Calculated properties

Compound	Symmetry	Functional	a-axis lattice constant [Å]	Lattice constant c [Å]	ρ [g/cm3]	Mean NN distance [Å]
Ba2ScAgO4	P4/mmm	DFT-r2SCAN	4.121	8.411	5.712	2.221